Calculated properties

compound & symmetry & theory & elastic stiffness C24 [GPa] & elastic stiffness C25 [GPa] & elastic stiffness C26 [GPa] & elastic stiffness C34 [GPa] & elastic stiffness C35 [GPa] & elastic stiffness C36 [GPa] \\
\hline
C10H15N3OS & P-1 & r2SCAN+rVV10 & -7.6 & -1.2 & 4.3 & -3.8 & 2.2 & -1.5 \\